formula & case & method & remark & mean bond length in cation plane 1 from each surface, averaged over both sides [Å] \\
\hline
a free-standing (110) film of 2 cation layers cut from tetragonal (P42/nmc) HfO2 & indexed on a 3.6 × 3.6 × 5.2 Å cell, with 2 × (O replaced by 2 F) on each face per 26 Å² cell & r²SCAN+rVV10 & not checked against measurements; the film left that phase as it relaxed, and what it became depends on the search & 2.077 \\